## BaSrCu2Si2, thin (11-20)-oriented layer, about 8 Å thick, with Ca for the outermost Ba
HSEsol+SOC results
electron affinity χ: 3.65 eV